Q: What does BEEF-vdW give for KLaSi2O6 (Fm-3m, cubic) (remark: doubtful)?
A: The harmonic mean of the directional hole effective masses is 1.057 m_e.

Q: What does mBEEF give for K2AgCuTe2 (P-6m2)?
A: The harmonic mean of the directional hole effective masses is 0.175 m_e.

Q: What does r²SCAN give for RbIn2ClBr2 (I4/mmm, tetragonal)?
A: The harmonic mean of the directional hole effective masses is 0.429 m_e.

Q: What does LDA give for BiSbAlS4Cl (Cm, monoclinic) (remark: doubtful)?
A: The harmonic mean of the directional hole effective masses is 0.734 m_e.

Task: estimate the GGA-PBEsol result for Sr2PbO4 (P21/m) (remark: doubtful).
Answer: harmonic mean of the directional hole effective masses 2.923 m_e

Q: What does r²SCAN give for Cd2Mg5O7 (R3m, rhombohedral)?
A: The harmonic mean of the directional hole effective masses is 1.305 m_e, the Voigt–Reuss–Hill shear modulus is 36.34 GPa, the Hill Young's modulus EH is 98.73 GPa, the C11 is 175.1 GPa and the C12 is 82.53 GPa.

Task: estimate the TASK result for NaK3TiS4 (P-43m, cubic) (remark: doubtful).
Answer: harmonic mean of the directional hole effective masses 6.429 m_e

Task: estimate the GGA-PBEsol result for Cd2Mg2HgZnS6 (Cm, monoclinic).
Answer: harmonic mean of the directional hole effective masses 0.488 m_e, Voigt–Reuss–Hill shear modulus 18.87 GPa, Hill Young's modulus EH 51.37 GPa, largest normal-mode wavenumber at the simulation cell's Brillouin-zone center 369.7 cm-1, enthalpy of mixing ΔH_mix from the Cm end members Cd2Hg3ZnS6 and Cd2Mg3ZnS6 -1.393 meV per atom and νH 0.361

Q: What does r2SCAN+D3(BJ)-ATM give for Sc7InO12 (Pm, monoclinic) (remark: doubtful)?
A: The harmonic mean of the directional hole effective masses is 1.109 m_e.

Task: estimate the HLE17 result for Sc2Se3 (P21/m).
Answer: harmonic mean of the directional hole effective masses 0.570 m_e

Q: What does LDA give for Ca3SnTe4 (Pm-3m)?
A: The harmonic mean of the directional hole effective masses is 0.047 m_e, the Voigt–Reuss–Hill shear modulus is 25.80 GPa, the Hill Young's modulus EH is 65.00 GPa, the largest normal-mode wavenumber at the simulation cell's Brillouin-zone center is 177.2 cm-1, the νH is 0.260 and the longitudinal wave velocity of the polycrystalline aggregate is 3.945 km s⁻¹.

Task: estimate the r2SCAN+D3(BJ) result for Mg3PbSe4 (I-42m, tetragonal).
Answer: harmonic mean of the directional hole effective masses 0.928 m_e

Q: What does r²SCAN give for KAl2NbO6 (C2/m, monoclinic) (remark: doubtful)?
A: The harmonic mean of the directional hole effective masses is 1.634 m_e.

Task: estimate the GGA-PBEsol result for RbBaSrTlI6 (R3) (remark: doubtful).
Answer: harmonic mean of the directional hole effective masses 2.275 m_e

Q: What does AM05 give for TaIrSi (F-43m)?
A: The harmonic mean of the directional hole effective masses is 0.682 m_e.

Task: estimate the TPSS result for Li2MgPbSe3S (P1, triclinic).
Answer: harmonic mean of the directional hole effective masses 0.556 m_e

Task: estimate the r2SCAN+D3(BJ)-ATM result for MgCd2Zn3O6 (P3m1, trigonal).
Answer: harmonic mean of the directional hole effective masses 0.581 m_e

Q: What does PBEsol+D3(BJ) give for KNaGe2H6 (Pm)?
A: The harmonic mean of the directional hole effective masses is 0.952 m_e.

Q: What does EV93 give for Cs2HgBr3Cl (Cm, monoclinic) (remark: doubtful)?
A: The harmonic mean of the directional hole effective masses is 2.846 m_e.

Task: estimate the r2SCAN+D3(BJ)-ATM result for Bi2Sn2O7 (C2/m, monoclinic).
Answer: harmonic mean of the directional hole effective masses 1.615 m_e

Task: estimate the r2SCAN+D3(BJ) result for ordered LuScS2Br1.5Cl0.5 (Fmm2, orthorhombic).
Answer: harmonic mean of the directional hole effective masses 0.637 m_e, largest normal-mode wavenumber at the simulation cell's Brillouin-zone center 357.0 cm-1 and enthalpy of mixing ΔH_mix from the Pmm2 end members LuScS2Br2 and LuScS2Cl2 2.811 meV per atom

Task: estimate the r2SCAN+D3(BJ) result for Ca2OsO6 (P-3, trigonal).
Answer: harmonic mean of the directional hole effective masses 2.235 m_e

Task: estimate the r²SCAN result for LiSc2BiO6 (R3, rhombohedral) (remark: doubtful).
Answer: harmonic mean of the directional hole effective masses 2.349 m_e

Task: estimate the GGA-PBEsol result for LaAlSe2 (P21/m, monoclinic).
Answer: harmonic mean of the directional hole effective masses 0.359 m_e, Voigt–Reuss–Hill shear modulus 39.83 GPa, Hill Young's modulus EH 98.78 GPa, νH 0.240 and longitudinal wave velocity of the polycrystalline aggregate 4.504 km s⁻¹